Formula, Space group, Method, High-frequency relative permittivity
AsO5V, "P4/n, #85", DFT-r2SCAN, 4.50